formula	space group	system	method	remark	result
monoclinic Mo₃WO₁₂	Cm	-	GLLB-SC	doubtful	hole mass (harmonic mean over directions) 1.892 m_e
tetragonal Cs₅AuO₂Te	P4/mmm	-	MVS	doubtful	hole mass (harmonic mean over directions) 1.918 m_e
monoclinic C₅FeO₅	C2/c	at 3 GPa	rVV10	doubtful	hole mass (harmonic mean over directions) 5.161 m_e
α-O	C2/m	at 4.5 GPa	r²SCAN+D3(BJ)	doubtful	hole mass (harmonic mean over directions) 3.251 m_e
HfGeSi2O8	P3	-0.8% biaxial strain in the (0001) plane	GGA-PBEsol	-	hole mass (harmonic mean over directions) 2.390 m_e; energy relative to the unstrained cell 0.568 meV/atom; mean in-plane stress, positive in tension -0.331 GPa
rhombohedral Pb₄SnS₂Se₃	R3̄m	-	r²SCAN	doubtful	hole mass (harmonic mean over directions) 0.127 m_e
monoclinic Hg₂MgZn₃S₆	Pm	-	vdW-DF-C09	-	hole mass (harmonic mean over directions) 0.348 m_e
trigonal zirconium molybdate (ZrMo₂O₈)	P3̄m1	-1% uniaxial strain along [1-100]	rev-vdW-DF2	doubtful: it relaxed to a cell whose proportions differ from the given one's by over 8%	hole mass (harmonic mean over directions) 2.485 m_e; energy relative to the unstrained cell -0.037 meV/atom; uniaxial stress, positive in tension 0.527 GPa
SnGe4S3Te2	R3m	-	GGA-PBEsol	doubtful: the gap is so narrow that the bands may be inverted	hole mass (harmonic mean over directions) 0.197 m_e
monoclinic Zn₃Cd₅Se₄Te₄	Cm	-	TPSS	-	hole mass (harmonic mean over directions) 0.192 m_e
monoclinic CH₇N₇O₄	Pc	+0.75% biaxial strain in the (001) plane	rVV10	doubtful	hole mass (harmonic mean over directions) 4.720 m_e
orthorhombic carbon ditelluride (CTe₂)	Pbcn	at 0.5 GPa	rVV10	doubtful	hole mass (harmonic mean over directions) 0.253 m_e
orthorhombic Zn₂Cd₂S₂SeTe	Ama2	-	LAK	-	hole mass (harmonic mean over directions) 0.332 m_e
monoclinic CsTlIn₂Cl₄	P2/m	on the lattice of RbTlIn2Cl4	GGA-PBEsol	doubtful	hole mass (harmonic mean over directions) 1.108 m_e
rhombohedral KInF₃	R3	-	DFT-LDA	-	hole mass (harmonic mean over directions) 1.921 m_e
orthorhombic YIn₂Ga₂N₅	Immm	-	GGA-PBEsol	-	hole mass (harmonic mean over directions) 0.507 m_e
monoclinic SnSiSSe₃	P2₁/m	-	DFT-LDA	-	hole mass (harmonic mean over directions) 0.411 m_e
orthorhombic Ga₂SeTe₂	Imm2	+2.25% uniaxial strain along [100]	TASK	-	hole mass (harmonic mean over directions) 0.782 m_e
ThNF	R-3m	-	GGA-PBEsol	-	hole mass (harmonic mean over directions) 1.108 m_e; shear modulus (Hill average) 66.22 GPa; Young's modulus (Hill average) 172.7 GPa; elastic constant C11 251.2 GPa; elastic constant C12 118.8 GPa
hexagonal Ba₂TlPCl₂	P6̄m2	-	r²SCAN	doubtful	hole mass (harmonic mean over directions) 4.426 m_e
tetragonal MgBePb₂P₄	I4̄	-	r²SCAN	-	hole mass (harmonic mean over directions) 0.172 m_e; shear modulus (Hill average) 33.65 GPa; Young's modulus (Hill average) 85.47 GPa; elastic constant C11 88.14 GPa; elastic constant C12 48.04 GPa
tetragonal LaScAl₂O₆	P4/mmm	-	GGA-PBEsol	-	hole mass (harmonic mean over directions) 0.764 m_e
cubic sulfur hexafluoride (SF₆)	Im3̄m	at 6 GPa	MN15-L	doubtful	hole mass (harmonic mean over directions) 4.700 m_e
CuCdAlSe3	Cm	-	GGA-PBEsol	doubtful: the gap is so narrow that the bands may be inverted	hole mass (harmonic mean over directions) 0.139 m_e